Calculated properties

DFT-PBEsol run on CaPdO3 in P6322, neutral Ca interstitial, 30-atom cell, from the pure elements finished: formation energy E_f = -3.06 eV
DFT-PBEsol run on monoclinic Ca2MnSbO6 in C2/m, point defect V_O (q = 0) (3-fold site), 40-atom cell, chemical potentials of the pure elements (remark: not the ground state) finished: formation energy E_f = 3.11 eV
DFT-PBEsol run on MgAuP in P3m1, neutral Mg-on-Au antisite (3-fold site), 24-atom cell, from the pure elements finished: formation energy E_f = -0.56 eV
BEEF-vdW run on trigonal Al3PAsSb in P3m1, point defect V_P (q = 0) (site 2 of 2), 48-atom cell, chemical potentials of the pure elements finished: formation energy E_f = 3.88 eV
MACE-MPA-0 (machine-learned potential) run on orthorhombic ScAgSnS4 in Imma, point defect Ag_Sn (q = 0), 28-atom cell, chemical potentials of the pure elements finished: formation energy E_f = 2.62 eV
PET-OMat-S (machine-learned potential) run on tetragonal V2Al in I4/mmm, neutral vanadium antisite on the Al site, Al-rich limit, 27-atom supercell finished: formation energy E_f = 1.05 eV
SevenNet-0 (machine-learned potential) run on tetragonal MgMnSi in P4/nmm, point defect V_Si (q = 0), 24-atom cell, chemical potentials of the pure elements finished: formation energy E_f = 2.07 eV
DFT-r2SCAN run on cubic LaCrF6 in Fm-3m, point defect Cu_i (q = 0), 32-atom cell, chemical potentials of the pure elements finished: formation energy E_f = 3.63 eV
DFT-PBEsol run on Zr7In in Fm-3m, neutral Zr interstitial, 32-atom cell, In-rich finished: formation energy E_f = 3.05 eV
DFT-r2SCAN run on monoclinic KBPO4F in Cc, point defect V_P (q = 0), 48-atom cell, chemical potentials of the pure elements finished: formation energy E_f = 12.21 eV
r2SCAN+rVV10+SOC run on cubic V6IrAu in Pm-3, point defect Ir_Au (q = 0), 32-atom cell, chemical potentials of the pure elements finished: formation energy E_f = -1.88 eV
DFT-r2SCAN run on orthorhombic ordered Si0.5Ge0.375Sn0.125 in Cmm2, point defect V_Sn (q = 0), 32-atom cell, chemical potentials of the pure elements finished: formation energy E_f = 3.05 eV